Calculated properties

Formula & Space group & System & Functional & Result & measured \\
\hline
LiH & R-3m & neutral H vacancy, under -2.4% of biaxial strain in the (111) plane, 54-atom cell & HSE06@PBE & calculated largest spacing between adjacent energy levels near the Fermi level 2.068 eV; calculated HOMO-LUMO gap 1.484 eV; net spin magnetic moment per cell 1 μB; max. atomic spin moment m$_s$ 0.025 μB & - \\
SnSi4C5 & R3m & - & DFT (LDA) & calculated largest spacing between adjacent energy levels near the Fermi level 1.003 eV; calculated HOMO-LUMO gap 1.003 eV & - \\
tungstia & No. 113 & - & DFT-HSE06 & calculated largest spacing between adjacent energy levels near the Fermi level 2.172 eV; calculated HOMO-LUMO gap 2.172 eV & WO3 (phase not stated): band gap = 2.8 eV (indirect, approximate) \\
ordered Mg$_{0.6}$Zn$_{0.4}$O & No. 166 & gallium substituting for zinc, 1 in 8 & PBE+D3(BJ) & calculated largest spacing between adjacent energy levels near the Fermi level 2.271 eV; calculated HOMO-LUMO gap 0.000 eV & - \\